First-principles data

Formula; Space group; System; Theory; Remark; Result
FeAu5; Cmmm; -; r²SCAN; -; "density of states within about 0.2 eV of the Fermi level 0.430 states/eV per atom; spin polarisation near the Fermi level -41.73 %; largest spin moment on one atom 3.426 μB"
tetragonal CaCuMgSi2; I-4m2; -; MS-PBEl; -; density of states within about 0.2 eV of the Fermi level 0.200 states/eV per atom
B2 rhodium aluminide; -; -2% uniaxial strain along [110]; LDA (VWN); -; "density of states within about 0.2 eV of the Fermi level 0.318 states/eV per atom; mean Fermi velocity 5.186 10⁵ m/s"
BaNi2Si2; C2/m; -; GGA-PBEsol; -; "density of states within about 0.2 eV of the Fermi level 0.376 states/eV per atom; shear modulus (Hill average) 42.33 GPa; Young's modulus (Hill average) 105.4 GPa; Drude plasma energy (mean over directions) 3.485 eV; resistivity times mean free path, ρλ (mean over directions) 20.35 10⁻¹⁶ Ω m²; Poisson's ratio (Hill average) 0.245"
hexagonal Ag2NiSi; P63/mmc; -; WC; -; density of states within about 0.2 eV of the Fermi level 0.461 states/eV per atom
hexagonal HfCoP; P-62m; on the lattice of NbCoP; SOGGA; -; density of states within about 0.2 eV of the Fermi level 0.567 states/eV per atom
orthorhombic Cu3Al; Pmm2; -; HSEsol; -; "density of states within about 0.2 eV of the Fermi level 0.240 states/eV per atom; mean Fermi velocity 10.10 10⁵ m/s"
TaPt; Pmma; -2% uniaxial strain along [001]; HSE; -; "density of states within about 0.2 eV of the Fermi level 0.629 states/eV per atom; mean Fermi velocity 4.641 10⁵ m/s; energy relative to the unstrained cell 8.434 meV/atom; uniaxial stress, positive in tension -8.346 GPa"
rhombohedral GeSi7C2; R3m; -1% biaxial strain in the (0001) plane; optB88-vdW; -; density of states within about 0.2 eV of the Fermi level 0.111 states/eV per atom
cubic LaYGaIn; F-43m; -; PBEsol+SOC; -; "density of states within about 0.2 eV of the Fermi level 0.524 states/eV per atom; mean Fermi velocity 4.172 10⁵ m/s"
orthorhombic Sr2Ru4Ge2AsP; Amm2; +2% biaxial strain in the (100) plane; HSEsol+SOC; doubtful; density of states within about 0.2 eV of the Fermi level 0.320 states/eV per atom
trigonal Ca2YS3; P-3m1; -3% uniaxial strain along [0001]; DFT-LDA; -; "density of states within about 0.2 eV of the Fermi level 0.214 states/eV per atom; energy relative to the unstrained cell 5.843 meV/atom; uniaxial stress, positive in tension -2.930 GPa"